DFT results

With r²SCAN, we obtain for NaTi3N4 (R-3m) a net magnetization of 0.00 μ_B/atom.
Calculations on F24Ge2Sn4Ti3 (P2_1/c) with a switching path yield an intrinsic coercive field of 0.0 MV/cm.
Calculations on BaCu6P2 (P4/mmm) with PBEsol, Reuss's bound at 300 K yield a PBEsol Reuss bulk modulus K_R at 300 K of 79.4 GPa.
With r²SCAN, we obtain for Li2Th(CN2)3 (R-3c) (remark: with a line 80% as strong at 262 cm⁻¹) a position of the strongest Raman peak between 120 and 400 cm⁻¹ of 130 cm^-1.